PET-OMat-S+D3(BJ) (machine-learned potential) gives bismuthinite (bismuth sulfide) a min. optical phonon freq. at Γ (imag. as negative) of 35.80 cm^-1. PET-OMat-S (machine-learned potential) gives Ba₂MnZn₂As₂O₂ (No. 139) (+1% isotropic strain within the (001) plane) a min. optical phonon freq. at Γ (imag. as negative) of 49.76 cm^-1.